| formula | symmetry | theory | remark | ΔE$_f$ [eV per atom] |
|---|---|---|---|---|
| cubic Tl$_2$SCl$_6$ | Fm-3m | LAK | - | -0.8 |
| orthorhombic Ba$_2$Y$_2$AgAuSe$_2$Te$_4$ | Amm2 | SevenNet-0 (machine-learned potential) | - | -1.4 |
| tetragonal SrSiAs$_2$ | I-42d | AM05 | doubtful: it includes the strain energy of another functional's geometry | -0.7 |
| orthorhombic intermetallic InGaBi$_2$ | Pmm2 | PBEsol+D3(BJ) | doubtful: it includes the strain energy of another functional's geometry | 0.0 |
| monoclinic Ag$_2$HgSiSTe$_3$ | Cm | MACE-MPA-0 (machine-learned potential) | - | -0.2 |
| trigonal cobalt silicide Co$_2$Si$_3$ | P-3m1 | OFR2 | - | -0.5 |
| trigonal Ca$_2$Zn$_4$S$_5$Se | P3m1 | PBEsol | - | -1.1 |
| rhombohedral LaBiSc₂O₆ (lanthanum bismuth scandium oxide) | R3, no. 146 | LDA | - | -3.3 |
| tetragonal intermetallic Hf$_2$TaAu | P4/mmm | optPBE-vdW | - | -0.3 |
| cubic CaHe$_2$TiF$_6$ | Fm-3m | PBEsol | - | -2.9 |
| orthorhombic mercury zinc selenide HgZnSe$_2$ | Pmc2$_1$ | r2SCAN | - | -0.5 |
| monoclinic In$_4$SeS$_5$ | Cm | r²SCAN+D3(BJ) | - | -0.8 |